Computed values

formula & space group & system & functional & result \\
\hline
Hg₂Cd₂Te₃S & #1 & uniaxial [001] strain of -3% & DFT-HSE06 & V/N 32.5 A^3/atom \\
NaLi2LaP2 & P-3m1 & - & DFT-r2SCAN & unit cell dimension a 4.320 Å; c lattice constant 7.078 Å; ρ 3.451 g/cm3; average nearest-neighbor distance 2.686 Å \\